Compound & Space group & System & Theory & Remark & Result \\
\hline
Ba2CaCu2Tl2O8 & I4/mmm & - & PBEsol & - & calculated band gap 0.0 eV \\
ScBiS$_{3}$ & R3c, no. 161 & - & PET-OMAD-S (machine-learned potential) & - & formation energy -1.1 eV per atom \\
In$_{6}$P$_{4}$AsSb & P3m1, no. 156 & (0001) plane strained biaxially by -2% & r2SCAN & - & strain normal to the (0001) plane 1.083 % \\
Zn5Ir6Al & Immm & - & r2SCAN & - & lattice constant a 4.240 Å; lattice constant b 6.008 Å; lattice constant c 12.72 Å; density 15.45 g/cm³; mean distance to the nearest neighbour 2.586 Å; shortest distance from Ir to its first shell of neighbours 2.576 Å \\
NiPd$_{5}$ & C2/m, no. 12 & - & MACE-MPA-0 (machine-learned potential) & - & shear modulus (Hill average) 51.61 GPa; Young's modulus (Hill average) 139.2 GPa; Poisson's ratio (Hill average) 0.348; longitudinal speed of sound in a polycrystal 4.476 km/s; transverse speed of sound in a polycrystal 2.160 km/s; elastic Debye temperature 294.5 K \\
Ti$_{3}$Cu$_{5}$ & P4/mmm, no. 123 & - & r2SCAN & - & formation energy -0.1 eV per atom \\
MnNi$_{2}$ & C2/m, no. 12 & [010] axis strained uniaxially by +1.5% & r2SCAN & - & net magnetic moment 0.0 μB per atom \\
PtAu$_{4}$Ag$_{4}$ & I4/mmm, no. 139 & - & vdW-DF3-opt2 & - & density of states within about 0.2 eV of the Fermi level 0.287 states/eV per atom \\
HfTi2Zn2Al2 & C2/m & - & r2SCAN+SOC & doubtful: it includes the strain energy of another functional's geometry & energy relative to the Cmmm order 0.603 meV/atom \\
TaWZr2C4 & R-3m & on the lattice of VWZr2C4 & r2SCAN & - & mean distance to the nearest neighbour 2.215 Å; mean distance from the Ta site to its 6 nearest neighbours 2.210 Å \\
Si$_{3}$Ge$_{2}$Sn & I$\bar{4}$m2, no. 119 & - & LAK & - & hole mass (harmonic mean over directions) 0.163 m_e \\
SiZrTi$_{2}$O$_{8}$ & P422, no. 89 & - & PBEsol+DMFT & - & largest lasting moment of a d shell in the paramagnet 0.030 μB; largest instantaneous moment of a d shell 1.177 μB \\